With DFT-r2SCAN, we obtain for Ti vacancy migration in TiSi2 [Fddd] (host-atom diffusion, axes chosen so that c > b > a) a relaxation volume (in the lowest state) of -3.1 Å³ and a relaxation volume (at the transition state) of 5.4 Å³.